First-principles data

r2SCAN+rVV10//rev-vdW-DF2 gives the reaction Co(iPr-amd)2(g) + 9 H2(g) → Co(s) + 4 HCN(g) + 12 CH4(g) (iPr-amd: N,N'-diisopropylacetamidinate) (remark: this method missed its lab check, putting depositions too far uphill) an electronic reaction energy of -2.23 eV, a reaction free energy with each gas at 1 bar (200 °C) of -6.98 eV, a reaction free energy with each gas at 1 bar (300 °C) of -8.06 eV and a reaction free energy with each gas at 1 bar (400 °C) of -9.09 eV. LAK on r2SCAN geometries predicts that an O atom (bonded to 1 In, 1 Ga and 1 Zn; 2.84 Å from the defect) at an O vacancy holding one H (charge +1; as H on metal; the missing O was bonded to 1 In, 1 Ga and 1 Zn; nearest metals Ga at 1.5 Å, Zn at 2.4 Å, In at 3.3 Å, Zn at 3.4 Å and Zn at 3.4 Å) in low-density amorphous InGaZnO4 (5.24 g/cm³) (remark: such values missed their lab check; a learned potential made the glass) has a quadrupole coupling C_Q of ¹⁷O of 5.10 MHz. PBEsol ΔSCF on r2SCAN+rVV10 geometries predicts that an Al atom (bonded to Cl, and to O of the surface) of intact adsorbed AlCl on silanol-terminated SiO2 (α-cristobalite, (101) face) with 4.9 single ≡Si–OH sites per nm² (coverage 0.61 per nm²) (remark: its lab check passed, but had no case like this; its calibration, in a metal, may not carry over; at best metastable, as a reacted form is lower) has a core-level Al 2p3/2 binding energy (from the vacuum level of the adsorbate-free surface, calibrated to one measured line) of 79.97 eV. r2SCAN+rVV10 gives a (111) superlattice of perovskite SrTiO3 and BaTiO3 (1 and 1 cation planes in turn, stress-free, space group R3m) (remark: not checked against measurements) a mean bond length of Sr of 2.787 Å, a shortest bond of Sr of 2.709 Å, an effective coordination number of Sr of 11.8, a largest displacement of Sr from its ideal site of 0.11 Å, a mean bond length of Ba of 2.793 Å and a shortest bond of Ba of 2.750 Å. PBE0-D3(BJ)//ωB97X-D3(BJ) gives the gas-phase dissociative electron attachment e⁻ + Hf(MeCp)2Me → Hf(MeCp)Me + MeCp⁻ (remark: not checked against measurements) a thermochemical threshold energy at 0 K of 3.12 eV. r2SCAN-D4//ωB97X-D3(BJ) predicts that the gas-phase dissociative electron attachment e⁻ + Si(SiMe3)Cl2 → Si(SiMe3)Cl⁻ + Cl (remark: not checked against measurements) has a thermochemical threshold energy at 0 K of 2.38 eV. HSE06-D3//r2SCAN+rVV10 predicts that EtOH adsorbed on bare InP(110) (coverage 0.68 per nm², intact) (remark: the same calculation in r2SCAN+rVV10 missed its lab check) has an adsorption energy (negative if bound) of -1.05 eV. ωB97M-V//ωB97X-D3(BJ) predicts that the gas-phase dissociation SiEtF2⁺ → SiEtF + F⁺ (remark: not checked against measurements) has a dissociation energy at 0 K of 15.10 eV.